Simulation summary

With rev-vdW-DF2, we obtain for BeSe (P-3m1) a lowest optical phonon frequency at Γ (imaginary shown as negative) of 88.49 cm^-1 and a lattice thermal conductivity in the c direction at 300 K of 2.491 W/m-K.
Calculations on CdZn4S3Se2 (R3m) with MACE-MPA-0 (machine-learned potential) yield a lowest optical phonon frequency at Γ (imaginary shown as negative) of 36.06 cm^-1.
Calculations on CuK4P2S8 (P-1) with PBEsol yield a lowest optical phonon frequency at Γ (imaginary shown as negative) of 42.55 cm^-1.
With WC, we obtain for Cs2TeCl4Br2 (I4/mmm) a lowest optical phonon frequency at Γ (imaginary shown as negative) of 30.79 cm^-1.
Calculations on MnCr3Hf2 (R-3m) with PET-OMat-S (machine-learned potential) yield a lowest optical phonon frequency at Γ (imaginary shown as negative) of 157.5 cm^-1.
Calculations on Ni2HfCa (P4/mmm) with HSE06 yield a lowest optical phonon frequency at Γ (imaginary shown as negative) of 82.96 cm^-1.
With r2SCAN, we obtain for gamma-Ni2SiO4 (+0.8% biaxial strain in the (110) plane) a lowest optical phonon frequency at Γ (imaginary shown as negative) of 163.8 cm^-1.
With PBEsol, we obtain for KNbS2 (P63/mmc) a lowest optical phonon frequency at Γ (imaginary shown as negative) of 53.20 cm^-1, a κ_l,avg (300 K) of 13.06 W/m-K, a lattice thermal conductivity κ_⊥ (normal to c) at 300 K of 16.67 W/m-K, a lattice thermal conductivity in the c direction at 300 K of 5.850 W/m-K and an isotopically pure lattice thermal conductivity κ_pure at 300 K, averaged over x, y and z of 13.42 W/m-K.